Computed values

BaLi₄As₂ (space group R3̄m), (101̄1) surface plane, 11.4 Å slab | hybrid DFT (HSE06) | E_vac − E_CBM: 1.73 eV
FeRh4Si2 (space group R-3m), (0001) surface, 13.3 Å film | hybrid DFT (HSE06) | density of electronic states g(E) within roughly 0.2 eV on either side of the Fermi level: 0.240 states/eV per atom | spin polarization ratio near the Fermi energy: -12.34 % | largest atomic spin magnetic moment: 3.595 Bohr magnetons